HSE06 with spin-orbit coupling predicts that monoclinic Zn2Si2SbP3 (No. 5) has a theoretical Eg of 1.51 eV.